Formula & Symmetry & Case & Method & Remark & Result \\
\hline
PdAuSn8 & C222 & - & DFT (PBEsol) & - & density of states within about 0.4 eV of the Fermi level 0.426 states/eV per atom; energy of mixing from AuSn4 and PdSn4 in the Ccce structure 0.767 meV/atom; highest zone-centre vibration of the computed cell 158.1 cm⁻¹ \\
TaNbRu2 & P4/mmm & (110) surface, 6.4 Å film & DFT (r2SCAN) & - & density of states within about 0.2 eV of the Fermi level 0.729 states/eV per atom \\
Al$_2$GaInSe$_6$ & P1, No. 1 & - & PBE+D3(BJ) & - & calculated widest gap near the Fermi level 0.781 eV; calculated gap between filled and empty levels 0.781 eV \\
MgZn4Te5 & R3m & (11-20) surface, 4.4 Å film & RPBE & - & ionization potential 5.5 eV \\
hcp Rh & P63/mmc & - & DFT (PBE) & - & density of states within about 0.2 eV of the Fermi level 1.758 states/eV per atom \\
GeSb$_2$SeTe$_3$ & R3m, No. 160 & freestanding sheet, number of layers: 1 & PET-OMat-S (machine-learned potential) & doubtful: it includes the strain energy of another functional's geometry & formation energy -0.1 eV per atom \\
w-AlN & - & (10$\bar{1}$0) surface, film thickness 16.1 Å & PBE+D3 & doubtful: it includes the strain energy of another functional's geometry & surface energy 2.8 J/m² \\
rock-salt HfN & - & (001) surface, film thickness 13.6 Å & PET-MAD-S 1.6 (machine-learned potential) & - & surface energy 1.4 J/m² \\